Calculated properties

crystal & case & functional & remark & result \\
\hline
near-interfacial V_O defect with one F atom added, a-La2O3 on a-SiO2 & 2.4 angstroms inside the La2O3 (amorphous) from interface 1 & HISS & one site in one model; the glass itself may hold the carrier; the same calculation in HSE06 missed its lab check & transition level above valence band of amorphous La2O3 (+1/0) 4.64 eV \\
V_O near the a-La2O3/a-HfO2 interface & at a depth of 1.3 Å in amorphous HfO2 from interface 1, with 3 Hf and 1 La nearest neighbors & TASK & one site in one model; the defect moves or rebonds away from this site; a lower structure may be missing; the same calculation in HSE06 missed its lab check & transition level above valence band of amorphous La2O3 (+2/0) 3.69 eV \\